{"formula": "gaseous HfCpBr2⁺", "case": "cation of: dibromo(cyclopentadienyl)hafnium", "xc": "ωB97M-V//ωB97X-D3(BJ)", "ground-state 2S + 1 value": 1}
{"formula": "wurtzite AlN with Zn on 12.5% of the cation sites and compensating vacancies on 4.17% of the N sites", "case": "stress-free, one quasi-random Al42Zn6N46 cell", "xc": "LDA", "static dielectric constant perpendicular to c at fixed strain": 8.29, "static dielectric constant along c at fixed strain": 10.02}
{"formula": "wurtzite GaN", "sg": "P63mc", "case": "Y on Ga's site, charge 0, atom: N with 3 Ga at 1.91 to 1.92 Å and 1 Y at 2.18 Å, 2.2 Å from the defect", "xc": "PBEsol ΔSCF on r²SCAN geometries", "remark": "such values missed their lab check", "binding-energy shift of the N 1s photoemission peak from its position in the defect-free material [eV]": -0.56}
{"formula": "Ta", "sg": "Im-3m", "case": "N migration by the interstitial mechanism, path: the lowest for long-range travel", "xc": "r2SCAN", "remark": "the same calculation in PBEsol missed its lab check", "lowest principal value of the migration dipole tensor, P_saddle − ⟨P_ground⟩ with the ground state averaged over its orientations (positive when it dilates the lattice) [eV]": 0.4, "intermediate principal value of the saddle-point elastic dipole tensor relative to the orientation-averaged ground state (positive = expansive) [eV]": 4.7, "ΔP_max, largest principal elastic dipole of the transition state after subtracting the orientation-averaged ground-state dipole (positive for dilatation of the crystal) [eV]": 4.7}
{"formula": "gaseous MoO2F⁺", "case": "singlet, cation of: fluorodioxomolybdenum", "xc": "ωB97X-D3(BJ)", "zero-point energy correction [eV]": 0.246}
{"formula": "isolated neutral Sb–W atom pair", "case": "lowest-lying state found, central collision (b = 0), energy in the centre-of-mass frame", "xc": "scalar-relativistic PBE0", "remark": "not checked against measurements; lacks spin-orbit coupling, which matters here", "classical turning point at 1 eV [angstrom]": 2.002, "classical turning point at 3 eV [angstrom]": 1.923, "classical turning point at 10 eV [angstrom]": 1.761, "classical turning point at 30 eV [angstrom]": 1.542, "classical turning point at 100 eV [angstrom]": 1.253}
{"formula": "otherwise hydrogen-covered silicon (001)-(2×1) surface", "case": "reaction NH3(g) → NH2* + H* (dissociative adsorption) at the two atoms of one dimer (bare Ge and bare Ge), 2.36 nm² supercell", "xc": "transition-state theory on ωB97M-V//r²SCAN+rVV10", "remark": "r2SCAN+rVV10 missed its lab check on barriers", "lg(k/s⁻¹), adsorbed state → TS, at 800 °C": 6.2, "lg(k/s⁻¹), adsorbed state → TS, at 1000 °C": 7.2}
{"formula": "AlF on Rh(211)", "case": "supercell area of 1.07 nm²", "xc": "rev-vdW-DF2", "surface work function at 0.9 adsorbates/nm² [eV]": 5.64, "mean net charge per adsorbate from Bader analysis, coverage 0.9 per nm² [e]": 1.13, "surface work function at 5.6 adsorbates/nm² [eV]": 5.31, "mean net charge per adsorbate from Bader analysis, coverage 5.6 per nm² [e]": 1.18, "surface work function at 11.2 adsorbates/nm² [eV]": 4.99, "mean net charge per adsorbate from Bader analysis, coverage 11.2 per nm² [e]": 1.14}
{"formula": "hydroxylated α-Al2O3(0001), with 15.3 bridging OH per nm²", "case": "reaction O-H* + B2H6 → O-B2H5* + H2 (first ligand exchange), 1.37 nm² cell", "xc": "HSE06-D3(BJ)//r²SCAN+rVV10", "remark": "not checked against measurements", "binding energy before reaction (negative if bound) [eV]": -0.44, "reaction energy at the most stable site found, from separated reactants to separated products [eV]": -0.90}
{"formula": "SiCl3I adsorbate on IrSi(011) with Si termination, indexed with axes b < a < c", "xc": "optB88-vdW//rev-vdW-DF2", "remark": "the same calculation in rev-vdW-DF2 missed its lab check on binding energies", "adsorption free energy in the harmonic approximation at 200 °C and 10 Pa [eV]": 0.57, "adsorption free energy in the harmonic approximation at 300 °C and 10 Pa [eV]": 0.82, "adsorption free energy in the harmonic approximation at 400 °C and 10 Pa [eV]": 1.07}
{"formula": "amorphous In-Ga-Zn oxide (In:Ga:Zn = 1:4:1)", "case": "O atom (bonded to 2 In and 1 Ga; 3.39 Å from the defect) at interstitial H (charge -1; as H on metal; nearest metals Ga at 1.6 Å, Ga at 2.5 Å, In at 2.7 Å, Ga at 2.9 Å and Ga at 3.4 Å)", "xc": "r2SCAN", "remark": "such values missed their lab check; a learned potential made the glass; usually not the lowest form at this charge", "¹⁷O NMR quadrupolar coupling parameter C_Q [MHz]": 5.34, "quadrupolar asymmetry": 0.43}
{"formula": "gas-phase dissociative electron attachment e⁻ + MoCl2(PMe3) → MoCl2⁻ + PMe3", "xc": "B2GP-PLYP-D3(BJ)//ωB97X-D3(BJ)", "remark": "not checked against measurements", "thermochemical onset at 0 K [eV]": -0.43}
{"formula": "amorphous InGaZnO_x (In/Ga/Zn molar ratio 4/2/3)", "case": "O atom (bonded to 1 In, 1 Ga and 2 Zn at 1.85 to 2.29 Å), quenched structure 4, no defects", "xc": "r2SCAN", "remark": "such values missed their lab check; a learned potential made the glass; the sign means little, as η is near 1", "¹⁷O NMR quadrupolar coupling parameter C_Q [MHz]": 2.03, "quadrupolar asymmetry": 0.94}
{"formula": "a single Ru adatom on Mo(110) with Mg in a quarter of its top layer", "xc": "RPBE", "remark": "the same calculation in r2SCAN+rVV10 missed its lab check on metal adatoms; the added element's arrangement is assumed", "adsorption energy referenced to the isolated gas-phase atom (negative if bound) [eV]": -5.842}
{"formula": "gas-phase reaction e + TaOCl3 → TaCl3 + O⁺ + 2e", "xc": "r²SCAN-D4//ωB97X-D3(BJ)", "remark": "not checked against measurements; a ground state's spin is unsure", "thermochemical onset at 0 K [eV]": 21.95}
{"formula": "aqueous half-reaction [VOCl2(H2O)3] + H⁺ + e⁻ ⇌ [VCl2(OH)(H2O)3]", "xc": "ωB97M-V/SMD//B3LYP-D4 with 12 explicit outer waters", "remark": "the method's mean absolute error on like measurements is 0.19 V", "standard redox potential (vs. SHE) [V]": 0.58}